{"formula": "Si2Cl6 adsorbed on bare θ-TaN(0001), ending in Ta", "case": "coverage 1.12 per nm², intact", "xc": "rev-vdW-DF2", "remark": "the surface is metastable, as it has a lower form; at best metastable, as a reacted form is lower in r2SCAN+rVV10", "shortest Cl(adsorbate)-Ta(surface) bond length [Å]": 2.67}